Ni6GeO8 (Fm-3m) by r2SCAN+U+rVV10 -> average volume per atom 10 Å³ per atom
K4BaZn6P6 (P312) by r2SCAN, over all directions -> CBM effective mass 0.58 mₑ
MnPt5 (Cmmm) by phonons alone in PBEsol, with the spins held in order, at 300 K -> mean free path of conduction electrons at 300 K limited by lattice vibrations alone 9.0 nm, phonon-limited electrical resistivity at 300 K 10.89 μΩ-cm
Sr3YO4 (P2/c) by r2SCAN+rVV10 -> bulk modulus 111 GPa
MgB2 (Cmmm) by r²SCAN -> total magnetic moment per atom 0.0 Bohr magnetons per atom
V2Te2O7F2 (P-1) by r2SCAN+U+rVV10 -> bulk modulus 51 GPa
MgNi4H4 (I4/m) by PBEsol -> density ρ 6.57 g/cc, decomposition energy (negative if stable) 17 meV per atom, density of states at the Fermi level 0.37 per eV per atom
InTe (R3m) by r2SCAN+rVV10 -> density ρ 5.63 g/cc, decomposition energy (negative if stable) -41 meV per atom, cohesion energy 3.01 eV/atom; vs lab value: InTe (tetragonal, I4/mcm): density = 6.29 g/cm³